* Sb4Se3Te3 [Cm, #8]: the study of doping limits (r2SCAN+rVV10, against HSE06's band edges) CBM energy minus n-type Fermi-level pinning energy 0.064 eV, E_pin(p-type) − E_VBM -0.54 eV
* Ca3MgTe4 [Cmmm]: r2SCAN+rVV10 enthalpy of formation -1.67 eV/atom
* AlSbTeZn [Pmn21, #31]: G0W0 with spin-orbit coupling calculated Eg 2.23 eV
* Hf3NPt [Cmcm, #63]: r2SCAN bulk modulus B 196 GPa
* Ca7O32PtSr24 [Amm2, #38]: PBE0 enthalpy of formation -2.72 eV/atom
* Co2FePb [Fm-3m]: r2SCAN elastic shear modulus 60 GPa, E 161 GPa
* CuHoIr [Imma, #74]: r2SCAN bulk modulus B 159 GPa
* Mg2PdCd2 [I4/mmm], (105) surface: r2SCAN surface energy γ 0.85 J m-2
* Y4ZnSe3 [I4/mmm], (100) surface: r2SCAN surface energy γ 0.69 J m-2
* full-Heusler AuBiSr2: r2SCAN enthalpy of formation -0.98 eV/atom
* (111) β-pyrochlore CsO6Os2 surface: r2SCAN+rVV10 surface energy γ 1.06 J m-2
* As4Ca3Pd4 [Immm, #71]: r2SCAN density ρ 6.73 g/cm³, decomposition energy ΔEd (compound minus competing phases) 13 meV per atom, E_coh 4.05 eV/atom, Fermi-level density of states 0.41 per eV per atom
* N16RuTi7Zn8 [P1, #1], no spin: r2SCANh volume 11.9 Å³/atom
* Sr8Ga8O19 [Cm], (100) surface: r2SCAN surface energy γ 1.15 J m-2
* Cs2RbSbCl6 [Fm-3m]: HSE06 calculated Eg 4.16 eV
* (10-12) Mg2Mn3O8 surface [P63mc, #186]: r2SCAN+U (remark: may be polar) surface energy γ 1.43 J m-2